the reaction Rh(hfac)(CO)2(g) + 7 H2O(g) → Rh(s) + CF3CHO(g) + 5 CO2(g) + 11/2 H2(g) + 3 HF(g), hfac: hexafluoroacetylacetonate | r2SCAN+rVV10//rev-vdW-DF2 (remark: this method missed its lab check, putting depositions too far uphill) | electronic energy change of the reaction, ΔE: 1.38 eV | reaction Gibbs energy at 200 °C with all gaseous species at partial pressures of 1 bar: -3.61 eV | reaction Gibbs energy at 300 °C with all gaseous species at partial pressures of 1 bar: -4.41 eV | reaction Gibbs energy at 400 °C with all gaseous species at partial pressures of 1 bar: -5.22 eV
reaction Ti(N(CH3)2)4(g) + 2 SiH2Cl2(g) → TiSi2(s) + 4 CH3NCH2(g) + 2 H2(g) + 4 HCl(g) | rev-vdW-DF2 (remark: this method missed its lab check, putting depositions too far uphill) | electronic energy change of the reaction, ΔE: 7.72 eV | reaction Gibbs energy at 200 °C with all gaseous species at partial pressures of 1 bar: 2.51 eV | reaction Gibbs energy at 300 °C with all gaseous species at partial pressures of 1 bar: 1.58 eV | reaction Gibbs energy at 400 °C with all gaseous species at partial pressures of 1 bar: 0.64 eV
Mo(CH2CHCHCH2)3/O2 process for Mo, Mo(CH2CHCHCH2)3(g) + 12 O2(g) → Mo(s) + 12 CO2(g) + 9 H2(g) | optB88-vdW//rev-vdW-DF2 (remark: this method missed its lab check, putting depositions too far uphill) | electronic energy change of the reaction, ΔE: -48.56 eV | reaction Gibbs energy at 200 °C with all gaseous species at partial pressures of 1 bar: -54.22 eV | reaction Gibbs energy at 300 °C with all gaseous species at partial pressures of 1 bar: -55.14 eV | reaction Gibbs energy at 400 °C with all gaseous species at partial pressures of 1 bar: -56.09 eV
reaction Mo(N(CH3)2)4(g) + 6 SiH2Cl2(g) → MoSi2(s) + 4 SiHCl3(g) + 4 CH3NCH2(g) + 6 H2(g) | RPBE//rev-vdW-DF2 (remark: this method missed its lab check, putting depositions too far uphill) | electronic energy change of the reaction, ΔE: 0.93 eV | reaction Gibbs energy at 200 °C with all gaseous species at partial pressures of 1 bar: -4.03 eV | reaction Gibbs energy at 300 °C with all gaseous species at partial pressures of 1 bar: -4.89 eV | reaction Gibbs energy at 400 °C with all gaseous species at partial pressures of 1 bar: -5.77 eV
reaction Pt(acac)2(g) + 1/2 Si2H6(g) → PtSi(s) + 2 CH3C(O)CHCCH2(g) + 1/2 H2(g) + 2 H2O(g), acac: acetylacetonate | rev-vdW-DF2 (remark: this method missed its lab check, putting depositions too far uphill) | electronic energy change of the reaction, ΔE: 0.73 eV | reaction Gibbs energy at 200 °C with all gaseous species at partial pressures of 1 bar: -1.87 eV | reaction Gibbs energy at 300 °C with all gaseous species at partial pressures of 1 bar: -2.38 eV | reaction Gibbs energy at 400 °C with all gaseous species at partial pressures of 1 bar: -2.89 eV
reaction Ru(C2H5)Cp(CO)2(g) → Ru(s) + 3/2 C2H4(g) + 2 C2H2(g) + 2 CO(g) | rev-vdW-DF2 (remark: this method missed its lab check, putting depositions too far uphill) | electronic energy change of the reaction, ΔE: 6.85 eV | reaction Gibbs energy at 200 °C with all gaseous species at partial pressures of 1 bar: 3.07 eV | reaction Gibbs energy at 300 °C with all gaseous species at partial pressures of 1 bar: 2.37 eV | reaction Gibbs energy at 400 °C with all gaseous species at partial pressures of 1 bar: 1.67 eV
the reaction Ni(tmeda)Cl2(g) + [Al(N(CH3)2)3]2(g) → Ni(s) + 2 Al(N(CH3)2)2Cl(g) + tmeda(g) + 2 CH3NCH2(g) + H2(g), tmeda: tetramethylethylenediamine | r2SCAN+rVV10//rev-vdW-DF2 (remark: this method missed its lab check, putting depositions too far uphill) | electronic energy change of the reaction, ΔE: 4.34 eV | reaction Gibbs energy at 200 °C with all gaseous species at partial pressures of 1 bar: 0.40 eV | reaction Gibbs energy at 300 °C with all gaseous species at partial pressures of 1 bar: -0.32 eV | reaction Gibbs energy at 400 °C with all gaseous species at partial pressures of 1 bar: -1.03 eV
the reaction 3 Ni(CH2CHCH2)2(g) + H2(g) + SiH4(g) → Ni3Si(s) + 6 CH3CHCH2(g) | r2SCAN+rVV10//rev-vdW-DF2 (remark: this method missed its lab check, putting depositions too far uphill) | electronic energy change of the reaction, ΔE: -7.16 eV | reaction Gibbs energy at 200 °C with all gaseous species at partial pressures of 1 bar: -7.90 eV | reaction Gibbs energy at 300 °C with all gaseous species at partial pressures of 1 bar: -8.16 eV | reaction Gibbs energy at 400 °C with all gaseous species at partial pressures of 1 bar: -8.41 eV
the reaction Cu(hfac)(vtms)(g) + 3 Al(C2H5)3(g) → CuAl2(s) + Al(C2H5)2(hfac)(g) + vtms(g) + 7 C2H4(g) + 7/2 H2(g), hfac: hexafluoroacetylacetonate, vtms: vinyltrimethylsilane, SiC5H12 | optB88-vdW//rev-vdW-DF2 (remark: this method missed its lab check, putting depositions too far uphill) | electronic energy change of the reaction, ΔE: 3.83 eV | reaction Gibbs energy at 200 °C with all gaseous species at partial pressures of 1 bar: -2.35 eV | reaction Gibbs energy at 300 °C with all gaseous species at partial pressures of 1 bar: -3.44 eV | reaction Gibbs energy at 400 °C with all gaseous species at partial pressures of 1 bar: -4.51 eV
reaction 3 Ir(EtCp)(cod)(g) + 5 SiH2Cl2(g) → Ir3Si5(s) + 3 cyclo[C(CHCH3)CHCHCHCH](g) + 3 CHCCCH(g) + 6 C2H2(g) + 21/2 H2(g) + 10 HCl(g), cod: 1,5-cyclooctadiene | RPBE//rev-vdW-DF2 (remark: this method missed its lab check, putting depositions too far uphill) | electronic energy change of the reaction, ΔE: 30.60 eV | reaction Gibbs energy at 200 °C with all gaseous species at partial pressures of 1 bar: 9.52 eV | reaction Gibbs energy at 300 °C with all gaseous species at partial pressures of 1 bar: 5.83 eV | reaction Gibbs energy at 400 °C with all gaseous species at partial pressures of 1 bar: 2.10 eV
the reaction 5/8 Mo3Si(s) + SiH2Cl2(g) → 3/8 Mo5Si3(s) + 1/2 SiCl4(g) + H2(g) | RPBE//rev-vdW-DF2 (remark: not checked against measurements) | electronic energy change of the reaction, ΔE: -0.33 eV | reaction Gibbs energy at 200 °C with all gaseous species at partial pressures of 1 bar: -0.52 eV | reaction Gibbs energy at 300 °C with all gaseous species at partial pressures of 1 bar: -0.55 eV | reaction Gibbs energy at 400 °C with all gaseous species at partial pressures of 1 bar: -0.58 eV
the reaction Ir(C2H4)2Cp(g) + Al(CH3)3(g) → IrAl(s) + CpH(g) + 2 C2H4(g) + 2/3 C2H2(g) + 5/3 CH4(g) | RPBE//rev-vdW-DF2 (remark: this method missed its lab check, putting depositions too far uphill) | electronic energy change of the reaction, ΔE: -1.26 eV | reaction Gibbs energy at 200 °C with all gaseous species at partial pressures of 1 bar: -3.42 eV | reaction Gibbs energy at 300 °C with all gaseous species at partial pressures of 1 bar: -3.84 eV | reaction Gibbs energy at 400 °C with all gaseous species at partial pressures of 1 bar: -4.25 eV
the reaction TiCpCl3(g) + 4 Al(CH3)3(g) → Al3Ti(s) + AlCl3(g) + 17/5 CpH(g) + 103/10 H2(g) | optB88-vdW//rev-vdW-DF2 (remark: this method missed its lab check, putting depositions too far uphill) | electronic energy change of the reaction, ΔE: 7.22 eV | reaction Gibbs energy at 200 °C with all gaseous species at partial pressures of 1 bar: 1.50 eV | reaction Gibbs energy at 300 °C with all gaseous species at partial pressures of 1 bar: 0.64 eV | reaction Gibbs energy at 400 °C with all gaseous species at partial pressures of 1 bar: -0.22 eV
reaction 8 Al(CH3CH(CH2)CH3)3(g) + TaI5(g) → Al3Ta(s) + 5 Al(CH3CH(CH2)CH3)2I(g) + 14 CH3C(CH2)CH3(g) + 7 H2(g) | r2SCAN+rVV10//rev-vdW-DF2 (remark: this method missed its lab check, putting depositions too far uphill) | electronic energy change of the reaction, ΔE: 7.29 eV | reaction Gibbs energy at 200 °C with all gaseous species at partial pressures of 1 bar: -6.88 eV | reaction Gibbs energy at 300 °C with all gaseous species at partial pressures of 1 bar: -9.42 eV | reaction Gibbs energy at 400 °C with all gaseous species at partial pressures of 1 bar: -11.96 eV
the reaction [IrCl3]2(g) → 2 Ir(s) + 3 Cl2(g) | optB88-vdW//rev-vdW-DF2 (remark: this method missed its lab check, putting depositions too far uphill) | electronic energy change of the reaction, ΔE: 1.65 eV | reaction Gibbs energy at 200 °C with all gaseous species at partial pressures of 1 bar: 0.41 eV | reaction Gibbs energy at 300 °C with all gaseous species at partial pressures of 1 bar: 0.17 eV | reaction Gibbs energy at 400 °C with all gaseous species at partial pressures of 1 bar: -0.07 eV
the reaction 8/3 IrAl(s) + Ir(acac)(CO)2(g) → 4/3 Al2O3(s) + 11/3 Ir(s) + 21/4 C(s) + 7/4 CH4(g), acac: acetylacetonate | rev-vdW-DF2 (remark: this method missed its lab check, putting depositions too far uphill) | electronic energy change of the reaction, ΔE: -11.32 eV | reaction Gibbs energy at 200 °C with all gaseous species at partial pressures of 1 bar: -10.96 eV | reaction Gibbs energy at 300 °C with all gaseous species at partial pressures of 1 bar: -10.86 eV | reaction Gibbs energy at 400 °C with all gaseous species at partial pressures of 1 bar: -10.76 eV
the reaction TiBr4(g) + 7/6 Al(CH3)3(g) → TiAl(s) + 1/6 AlBr3(g) + 7/2 CH3Br(g) | rev-vdW-DF2 (remark: this method missed its lab check, putting depositions too far uphill) | electronic energy change of the reaction, ΔE: 3.87 eV | reaction Gibbs energy at 200 °C with all gaseous species at partial pressures of 1 bar: 3.31 eV | reaction Gibbs energy at 300 °C with all gaseous species at partial pressures of 1 bar: 3.19 eV | reaction Gibbs energy at 400 °C with all gaseous species at partial pressures of 1 bar: 3.07 eV
reaction Cu(dmap)2(g) → Cu(s) + 3 C(s) + CO2(g) + N2(g) + 6 CH4(g), dmap: 1-dimethylamino-2-propoxide | RPBE//rev-vdW-DF2 (remark: this method missed its lab check, putting depositions too far uphill) | electronic energy change of the reaction, ΔE: -5.63 eV | reaction Gibbs energy at 200 °C with all gaseous species at partial pressures of 1 bar: -11.13 eV | reaction Gibbs energy at 300 °C with all gaseous species at partial pressures of 1 bar: -12.14 eV | reaction Gibbs energy at 400 °C with all gaseous species at partial pressures of 1 bar: -13.15 eV
reaction Co(acac)3(g) + SiH4(g) → CoSi(s) + 9/4 CH3CHCHC(CH3)O(g) + 15/4 CO(g) + 7/2 H2(g), acac: acetylacetonate | r2SCAN+rVV10//rev-vdW-DF2 (remark: this method missed its lab check, putting depositions too far uphill) | electronic energy change of the reaction, ΔE: 6.31 eV | reaction Gibbs energy at 200 °C with all gaseous species at partial pressures of 1 bar: 0.00 eV | reaction Gibbs energy at 300 °C with all gaseous species at partial pressures of 1 bar: -1.15 eV | reaction Gibbs energy at 400 °C with all gaseous species at partial pressures of 1 bar: -2.30 eV
reaction NiCp(NO)(g) + 4 Al(CH3)3(g) → NiAl3(s) + AlCp(g) + HCN(g) + CO(g) + 5/2 H2(g) + 10 CH3(g) | RPBE//rev-vdW-DF2 (remark: this method missed its lab check, putting depositions too far uphill) | electronic energy change of the reaction, ΔE: 17.26 eV | reaction Gibbs energy at 200 °C with all gaseous species at partial pressures of 1 bar: 9.49 eV | reaction Gibbs energy at 300 °C with all gaseous species at partial pressures of 1 bar: 8.16 eV | reaction Gibbs energy at 400 °C with all gaseous species at partial pressures of 1 bar: 6.84 eV
reaction 3 Ir(CH2CHCH2)3(g) + SiH2Cl2(g) → Ir3Si(s) + 9/2 CH3CHCH2(g) + 9/2 CH2CCH2(g) + 2 HCl(g) | RPBE//rev-vdW-DF2 (remark: this method missed its lab check, putting depositions too far uphill) | electronic energy change of the reaction, ΔE: 0.16 eV | reaction Gibbs energy at 200 °C with all gaseous species at partial pressures of 1 bar: -6.27 eV | reaction Gibbs energy at 300 °C with all gaseous species at partial pressures of 1 bar: -7.50 eV | reaction Gibbs energy at 400 °C with all gaseous species at partial pressures of 1 bar: -8.72 eV
reaction of gaseous WF6 with 5 SiH3N(CH3)2(g) to give solid WSi2, 5 HN(CH3)2(g), 3 SiF2(g) and 5 H2(g) | rev-vdW-DF2 (remark: this method missed its lab check, putting depositions too far uphill) | electronic energy change of the reaction, ΔE: -0.53 eV | reaction Gibbs energy at 200 °C with all gaseous species at partial pressures of 1 bar: -4.85 eV | reaction Gibbs energy at 300 °C with all gaseous species at partial pressures of 1 bar: -5.75 eV | reaction Gibbs energy at 400 °C with all gaseous species at partial pressures of 1 bar: -6.63 eV
reaction 2 IrAl(s) + IrF6(g) → 2 AlF3(s) + 3 Ir(s) | r2SCAN+rVV10//rev-vdW-DF2 (remark: this method missed its lab check, putting depositions too far uphill) | electronic energy change of the reaction, ΔE: -16.25 eV | reaction Gibbs energy at 200 °C with all gaseous species at partial pressures of 1 bar: -15.07 eV | reaction Gibbs energy at 300 °C with all gaseous species at partial pressures of 1 bar: -14.84 eV | reaction Gibbs energy at 400 °C with all gaseous species at partial pressures of 1 bar: -14.62 eV
the reaction TaCp(CO)4(g) + 2 SiHCl3(g) + 9/2 H2(g) → TaSi2(s) + 5/2 C2H4(g) + 4 CO(g) + 6 HCl(g) | optB88-vdW//rev-vdW-DF2 (remark: this method missed its lab check, putting depositions too far uphill) | electronic energy change of the reaction, ΔE: 7.42 eV | reaction Gibbs energy at 200 °C with all gaseous species at partial pressures of 1 bar: 3.73 eV | reaction Gibbs energy at 300 °C with all gaseous species at partial pressures of 1 bar: 2.94 eV | reaction Gibbs energy at 400 °C with all gaseous species at partial pressures of 1 bar: 2.17 eV